{"compound": "Ti2Ir5Rh", "space_group": "I4/mmm, No. 139", "method": "optPBE-vdW", "formation energy [eV/atom]": -0.72}
{"compound": "Au6AgIn3", "space_group": "P2_1/m, No. 11", "method": "MS0", "remark": "doubtful: it includes the strain energy of another functional's geometry", "formation energy [eV/atom]": -0.18}